{"formula": "TiSnS4", "sg": "C2/m", "xc": "PBE+D3(BJ)", "E_f [eV atom⁻¹]": -0.91}